* Cu2ZnSnTe2Se2 (space group C2): HSE06 calculated least direct gap 0.60 eV, calculated band gap with spin-orbit coupling 0.46 eV, calculated least direct gap with spin-orbit coupling 0.46 eV
* NaIrCl4 (space group C2/m): HSE06 calculated least direct gap 3.35 eV, calculated band gap with spin-orbit coupling 2.97 eV, calculated least direct gap with spin-orbit coupling 3.27 eV
* CaWO4 (space group Cmc2_1): HSE06 calculated least direct gap 4.01 eV, calculated band gap with spin-orbit coupling 3.63 eV, calculated least direct gap with spin-orbit coupling 3.93 eV
* C13H13NO2 (space group Cc): HSE06 calculated least direct gap 4.65 eV, calculated band gap with spin-orbit coupling 4.63 eV
* KYbFeO3 (space group Cmcm): HSE06 calculated least direct gap 2.41 eV
* CsRb2KSb2O5 (space group Cm): HSE06 calculated least direct gap 3.91 eV, calculated band gap with spin-orbit coupling 3.90 eV, calculated least direct gap with spin-orbit coupling 3.90 eV
* Cs2Se2S (space group Cmc2_1): HSE06 calculated least direct gap 2.10 eV, calculated band gap with spin-orbit coupling 1.93 eV
* BaSr2Ca2F10 (space group I4/mmm): HSE06 calculated least direct gap 8.68 eV, calculated band gap with spin-orbit coupling 8.63 eV
* Cs2PaBr5F (space group I4mm): HSE06 calculated least direct gap 3.32 eV
* NpO2Br2 (space group I4/mmm): HSE06 calculated least direct gap 1.93 eV
* Na3SbO(PO4)2 (space group P2_12_12_1): HSE06 calculated least direct gap 4.86 eV, calculated band gap with spin-orbit coupling 4.82 eV, calculated least direct gap with spin-orbit coupling 4.86 eV
* Cs4BeH6 (space group Cm): HSE06 calculated least direct gap 4.05 eV, calculated band gap with spin-orbit coupling 3.99 eV
* Ag2S2O7 (space group C2/m): HSE06 calculated least direct gap 4.65 eV, calculated band gap with spin-orbit coupling 4.05 eV
* C7H9Cl2GaN (space group C2/m): HSE06 calculated least direct gap 4.19 eV, calculated band gap with spin-orbit coupling 4.19 eV
* Rb2SbB3O8 (space group P2_1/c): HSE06 calculated least direct gap 5.75 eV, calculated band gap with spin-orbit coupling 5.68 eV, calculated least direct gap with spin-orbit coupling 5.76 eV
* Yb2MgIrO6 (space group R-3): HSE06 calculated least direct gap 1.21 eV
* Y3ScC2Se2 (space group P3m1): r²SCAN calculated least direct gap 0.67 eV
* Mg5FeO6 (space group C2/m): HSE06 calculated least direct gap 3.68 eV
* KSr2AtO6 (space group R-3): r²SCAN calculated least direct gap 2.33 eV, calculated band gap with spin-orbit coupling 2.01 eV, calculated least direct gap with spin-orbit coupling 2.37 eV
* CsPbPdF6 (space group Imma): HSE06 calculated least direct gap 2.97 eV
* Li3SrCrN3 (space group R-3): HSE06 calculated least direct gap 1.83 eV
* KCu2MnCl8 (space group P-1): HSE06 calculated least direct gap 1.70 eV
* rhombohedral Ca3SiO5: HSE06 calculated least direct gap 4.88 eV, calculated band gap with spin-orbit coupling 4.87 eV
* K2ZrSi3O9 (space group P63/m): HSE06 calculated least direct gap 6.85 eV, calculated band gap with spin-orbit coupling 6.68 eV